Computed values

HfCp(NMe2)3 adsorbed on bare Si0.5Ge0.5(100), with buckled dimers (p(2×2)), coverage 0.82 per nm², intact; r2SCAN+rVV10 (remark: partly dissociated, with a bond stretched by over 18%; one random arrangement of the alloy; at best metastable, as a reacted form is lower in r2SCAN+rVV10); d_min(Hf_ads-Ge_surf) 3.01 Å; d_min(N_ads-Si_surf) 1.87 Å; largest change in Hf-N bond length on adsorption 0.399 Å; largest change in Hf-C bond length on adsorption -0.093 Å; largest change in C-N bond length on adsorption 0.043 Å
diamond cubic Si [Fd-3m], C_Si-Zn_Si complex, charge -1, spin 1/2, about Cs symmetry, nucleus: Si with 4 Si at 2.35 to 2.36 Å, 3.88 Å from the atom with the most spin, mean of 2 alike; hybrid DFT (HSE06) (remark: the isotropic part lacks core polarization); weakest principal silicon-29 hyperfine coupling -5.85 MHz; ²⁹Si A-tensor principal component of second-largest magnitude -6.02 MHz; largest-magnitude principal value of the ²⁹Si hyperfine tensor -13.9 MHz
monoclinic O2Zr, C_O-Si_Zr complex, charge +2, on the O site with 3 Zr at 2.05 to 2.16 Å; DFT (r2SCAN) (remark: such values missed their lab check, which had only other elements); initial-state Zr 3d core-level binding energy shift relative to the pristine crystal for an atom 2.7 Å from the defect center 0.07 eV; initial-state Zr 3d core-level binding energy shift relative to the pristine crystal for an atom 3.4 Å from the defect center 0.52 eV
CH3C(CH)O adsorbed on Cu(111); r2SCAN+rVV10//rev-vdW-DF2 (remark: the same calculation in rev-vdW-DF2 missed its lab check); formation energy referenced to gas-phase CH4, H2O and H2 3.59 eV
dried amorphous SiO2, with strained, exposed Si and 1.4 free OH per nm², C atom (bonded to 3 H and C; one of 3 alike) of intact adsorbed NEt3, coverage 0.69 per nm²; r2SCAN ΔSCF on r2SCAN+rVV10 geometries (remark: its lab check passed, but had no case like this; one small patch, and a learned potential made the glass; the surface is metastable, as it has a lower form); C 1s core-electron binding energy (CEBE) from the adsorbate-free substrate's vacuum level on a scale anchored to one measured line 290.82 eV
Br/Ge(100)-(2×1) with Br-Ge-Ge-Br dimers, etch step (*Ge)2(*GeBr)GeBr + HBr(g) → (*Ge)2GeBr2 + *GeHBr (HBr breaking the Ge-Ge dimer bond), 1.28 nm² cell; HSE06-D3(BJ)//r2SCAN+rVV10 (remark: its k-points omit Γ, so the gap may be too wide); theoretical energy gap Eg of the thin slab with its surface states prior to the reaction 1.64 eV; highest occupied level of the slab relative to the vacuum level before reaction -6.29 eV; vacuum-aligned LUMO level of the starting slab -4.66 eV; theoretical band gap of the thin slab at the transition state, including surface states 1.20 eV; theoretical Eg of the thin slab with adsorbed products, surface states included 1.62 eV
dissociative electron attachment to gas-phase SbH2(NH2) yielding SbH(NH2)⁻ + H; PBE0-D3(BJ)//ωB97X-D3(BJ) (remark: not checked against measurements); thermochemical onset at 0 K 1.61 eV
Al(EtCp)Cl2 adsorbed on Al/Co-terminated CoAl(110); rev-vdW-DF2; d_min(Al–Co), adsorbate Al to surface Co 2.34 Å; shortest Al(adsorbate)–Al(surface) bond length 2.62 Å; d_min(C–Co), adsorbate C to surface Co 2.07 Å; d_min(C–Al), adsorbate C to surface Al 2.27 Å; d_min(Cl–Co), adsorbate Cl to surface Co 2.36 Å; longest intra-adsorbate C-C bond length 1.53 Å
tetragonal AsTa [I4_1md], freestanding 1.76 nm thick membrane with (001) surface orientation, made, 12 atomic layers, unlike faces with the top one Ta-terminated, 300 K, current along the more conductive in-plane <100> axis; DFT (r2SCAN) (remark: not checked against measurements; magnetic here, unlike the bulk, perhaps spuriously); ballistic electrical conductance per unit width with a rigid -0.2 eV shift of the Fermi level 7.83 G₀/nm; ballistic electrical conductance per unit width with a rigid -0.1 eV shift of the Fermi level 6.44 G₀/nm; ballistic electrical conductance per unit width with a rigid +0.1 eV shift of the Fermi level 5.04 G₀/nm; ballistic electrical conductance per unit width with a rigid +0.2 eV shift of the Fermi level 4.68 G₀/nm
tetragonal In3Zr [I4/mmm], r2SCAN structure; LAK + Boltzmann transport with a constant mean free path (remark: the same calculation in r2SCAN missed its lab check; so anisotropic that a polycrystal's value can lie far from the mean); 295 K ordinary Hall coeff. (low field, B along a, − for electrons, + for holes) 0.320 ×10⁻¹⁰ m³/C; 295 K low-field ordinary Hall coefficient (B along c, electrons negative, holes positive) -0.335 ×10⁻¹⁰ m³/C; ordinary RH at 295 K (low-field limit, directional average, negative if electron-like) 0.102 ×10⁻¹⁰ m³/C
hydroxylated rutile SnO2(110), with 4.7 terminal OH and 4.7 bridging OH per nm², after adsorbing 4.7 HCl per nm², 1.29 nm² cell; HSE06//r2SCAN+rVV10 (remark: sensitive to the slab's thickness); ΔE_vac vs. the unmodified surface (referenced to the potential deep in the slab) 0.69 eV
cubic Laves phase Al2Y; hybrid DFT (HSE06) (remark: not checked against measurements); resistivity–mean free path product, constant-λ approximation 18.2 ×10⁻¹⁶ Ω m²